| Crystal | System | Functional | Distance from the Bi atom to its nearest neighbour, Se (charge +3) [Å] | Displacement of the Bi atom from the lattice site (charge +3) [Å] | Distance from the Bi atom to its nearest neighbour, As (charge +1) [Å] | Displacement of the Bi atom from the lattice site (charge +1) [Å] | Distance from the Bi atom to its nearest neighbour, As (charge 0) [Å] | Displacement of the Bi atom from the lattice site (charge 0) [Å] |
|---|---|---|---|---|---|---|---|---|
| monoclinic As2Se3 | Bi_Se center, Wyckoff position 4e, coordinated by 2 As at 2.45 Å on average | DD-RSH-CAM | 2.79 | 1.04 | 2.82 | 0.69 | 2.77 | 0.43 |